Compound & Symmetry & Functional & Result \\
\hline
Mn4CoGaN2 & P-6m2 & r²SCAN & Bader partial charge averaged over Mn sites 0.95 e; Bader partial charge averaged over Co sites -0.38 e; Bader partial charge averaged over Ga sites -0.37 e; Bader partial charge averaged over N sites -1.52 e \\
Ba3U2O4N3 & Immm & r²SCAN & formation enthalpy -2.5 eV per atom \\
InPt4Sr2Zn3 & P-4m2 & r²SCAN & free-carrier plasma frequency 4.24 eV; square root of the mean-square Fermi velocity 6.57 ×10⁵ m/s; electrical resistivity times electron MFP 19.0 ×10⁻¹⁶ Ω m²; minimum plasma energy ħω_p 3.56 eV; maximum plasma energy ħω_p 4.54 eV; resistivity × MFP along the best axis 16.6 ×10⁻¹⁶ Ω m² \\
Ga2Mg4Y & P4_2/mnm & r²SCAN & Re(ε) at 633 nm -7.8; imaginary part of the relative permittivity at 633 nm 23 \\
Li4SrP2 & R-3m & HSE06 & calculated min. direct gap 2.47 eV; calculated electronic band gap Eg with SOC included 1.64 eV \\
C3CrMoY2 & Cm & r²SCAN & ⟨V_Bader⟩(Y) 14.7 Å³; ⟨V_Bader⟩(Mo) 16.7 Å³; ⟨V_Bader⟩(Cr) 10.9 Å³; ⟨V_Bader⟩(C) 14.3 Å³ \\
Ti2MnPt9 & P4/mmm & r²SCAN & modulus of rigidity 105 GPa; tensile modulus 276 GPa; Poisson's ratio 0.31; calculated density 17.5 g/cm^3; inverse volume compressibility 244 GPa; universal elastic anisotropy (AU) 0.31 \\
Ge5Pt6 & P2_1/m & r²SCAN & worst-axis ρ0λ 63.6 ×10⁻¹⁶ Ω m² \\
Cs2KMn3F12 & C2/c & r2SCAN+U & calculated min. direct gap 2.03 eV \\
Ag2AlS4Sr & I222 & r²SCAN & 44 component of the elastic stiffness tensor in Voigt notation 20.6 GPa; 55 component of the elastic stiffness tensor in Voigt notation 19.0 GPa; 66 component of the elastic stiffness tensor in Voigt notation 24.6 GPa \\
CaCl9K3Mn2 & P-3m1 & r2SCAN+U+rVV10 & electron band mass 5.90 m0 \\
PaPtRbTe3 & Cmcm & r2SCAN + spin-orbit coupling & magnitude of the valence-band spin splitting 0.00 meV; valence-band spin-splitting strength αv 0.00 eV Å; SOC-induced conduction-band spin splitting 0.00 meV; k-linear conduction-band spin-splitting coefficient 0.00 eV Å \\
CrGeRh2 & Fm-3m & r²SCAN & volume per atom 14 Å3/atom \\
Au2PuRb2Se4 & C2/m & r2SCAN+rVV10 & volume per atom 27 Å3/atom \\
TiVAl2 & P4/mmm & r²SCAN & ε2 at 0.5 eV excluding the intraband (Drude) term 23; ε2 at 0.75 eV excluding the intraband (Drude) term 25; ε2 at 1 eV excluding the intraband (Drude) term 35; ε2 at 1.25 eV excluding the intraband (Drude) term 38; ε2 at 1.5 eV excluding the intraband (Drude) term 27; ε2 at 2 eV excluding the intraband (Drude) term 20 \\
Sc4Ir2PdZn & R-3m & r²SCAN & electronic density of states N(EF) with SO coupling 0.54 per eV per atom \\